Compound; Symmetry; Case; Method; Remark; Atomic spin population (Voronoi partitioning) [electrons]
diamond cubic Si; Fd-3m; interstitial Zr, charge 0, spin 1, about C3v symmetry, nucleus: Zr with 10 Si at 2.48 to 2.83 Å, part of the defect and with the most spin; PBEsol on HSE06 geometries; "the ground state is unsure; not fully relaxed"; 0.356